DFT results

- InZnBr3 in P1, neutral Zn-on-In antisite (site 2 of 2), 30-atom cell: PBEsol mean outward displacement of first-shell atoms from the defect site -0.172 Å, maximum host-atom displacement 0.752 Å
- Zr3GeO in Cmcm, No. 63: PBEsol density of states within about 0.2 eV of the Fermi energy 0.408 states/eV per atom
- Mg3Y2LuIr2Au in Amm2, No. 38: optB88-vdW calculated electronic band gap 0.0 eV
- Mg3YCu8 in Cm, No. 8, Ag replacing Cu (Ag_Cu) (site 1 of 4), 1 in 24: LDA density of states within about 0.4 eV of the Fermi energy 0.452 states/eV per atom
- ScCrAs2 in R-3m, (11-20) surface, 5.6 Å film: PBEsol density of states within about 0.2 eV of the Fermi energy 0.775 states/eV per atom, electron spin polarization in an energy window around EF 56.57 %, maximum site-projected spin moment 2.833 μB
- zinc-blende ZnS: sX-LDA calculated widest band gap in the vicinity of the Fermi level 3.091 eV, calculated energy separation between the highest filled and lowest empty states 3.091 eV; vs experimental value: band gap = 3.68 eV (cubic, 298 K)
- Ba2CuO2F in R-3m, No. 166, neutral vacant Ba site (Va_Ba), 42-atom cell: r2SCAN total spin moment per cell 2 μB, maximum site-projected spin moment 0.262 μB
- TaWMo2C4 in P3m1, N substituting for C (next to 3 Ta and 3 W), 1 in 16: HSE06 substitution energy -1.8 eV